Computed values

Calculations on Hf2Ta3Sb4 (Cm, no. 8) with LDA (remark: doubtful: it includes the strain energy of another functional's geometry) yield a mixing enthalpy with respect to I4/m Hf5Sb4 and I4/m Ta5Sb4 of 36.37 meV/atom.